First-principles data

With ωB97X-D3(BJ), we obtain for the exchange reaction Pt(CH2CHCH2)2(g) + BH3(g) → PtH(CH2CHCH2)(g) + BH2CH2CHCH2(g) a Pt-C distance (reacting bond in the first reactant) of 2.11 Å, a Pt-C Mayer bond order (reacting bond in the first reactant) of 1.77, a Hirshfeld charge on the Pt in the first reactant of 0.27 e, a B-H distance (reacting bond in the second reactant) of 1.20 Å, a B-H Mayer bond order (reacting bond in the second reactant) of 0.98 and a Hirshfeld charge on the B in the second reactant of 0.18 e.